First-principles data

Compound, Case, Method, Result
Hf₀.₅Zr₀.₅O₂ in the tetragonal P42/nmc phase, "in-plane cell vectors of the polar phase's (111) plane scaled by -1% biaxial strain, own orientation of lowest energy, one special quasi-random Hf₁₆Zr₁₆O₆₄ cell", r²SCAN+rVV10, average Z*_Born(Hf) 5.32 e; average Z*_Born(Zr) 5.41 e; average Z*_Born(O) -2.68 e
polar Pca2₁ orthorhombic HfO₂, "(011) film, +1% epitaxial strain", r²SCAN+rVV10, average Z*_Born(Hf) 5.20 e; average Z*_Born(O) -2.60 e